Cu self-diffusion along the coincidence interface of Cu(111) with two sheets of graphene, 12:13 surface unit cell match, twist angle 16.1°, graphene strain -1.5% and -1.5% / RPBE+D4 (remark: the same calculation in r2SCAN missed its lab check; an idealized interface; its dispersion energy is unsure) / SIA formation energy of Cu: 1.38 eV
Cu self-diffusion along the coincidence interface of Cu(111) with Ti(0001), surface cell ratio 4:3, misorientation 30°, Ti strain ε1 = -0.6%, ε2 = -0.6% / RPBE (remark: the same calculation in r2SCAN missed its lab check; an idealized interface; may depend on the cell's width) / SIA formation energy of Cu: 1.51 eV